| compound | space group | method | remark | highest zone-center phonon frequency [cm-1] |
|---|---|---|---|---|
| hexagonal Ni3Ti7 | #186 | PBEsol | without LO-TO splitting | 301 |